Simulation summary

In_Mo in free-standing monolayer 2H-MoS2 by r²SCAN+rVV10 (remark: not checked against measurements) => formation energy when neutral (from solid In and bcc Mo) 5.13 eV
Cr on W's site beside O on Se's site in free-standing monolayer 2H-WSe2 by r²SCAN+rVV10 (remark: not checked against measurements) => formation energy when neutral (from bcc Cr, O2 gas, bcc W and solid Se) -1.08 eV